Simulation summary

## KCuS (001) surface (No. 62), slab thickness = 6.2 Å
r²SCAN+D3(BJ)-ATM results
E_surf: 0.27 J m-2